First-principles data

## cubic Ba2BiTaO6
r2SCANh results
E_form: -2.75 eV per atom